Computed values

* the gas-phase dissociative electron attachment e⁻ + RuH(CO) → Ru(CO)⁻ + H: r²SCAN-D4//ωB97X-D3(BJ) (remark: not checked against measurements) thermodynamic threshold energy at 0 K 1.64 eV
* gas-phase dissociative attachment (e + Ni(CO) → CO + Ni⁻): B2GP-PLYP-D3(BJ)//ωB97X-D3(BJ) (remark: not checked against measurements; the double hybrid and the other functionals disagree) thermodynamic threshold energy at 0 K 1.81 eV
* dissociative electron attachment to gas-phase SeH(NH₂) yielding H⁻ and Se(NH₂): PBE0-D3(BJ)//ωB97X-D3(BJ) (remark: not checked against measurements) thermodynamic threshold energy at 0 K 2.12 eV
* gas-phase dissociative ionization e⁻ + NiCp → Ni + Cp⁺ + 2 e⁻: CCSD(T)//ωB97X-D3(BJ) (remark: not checked against measurements) thermodynamic threshold energy at 0 K 11.66 eV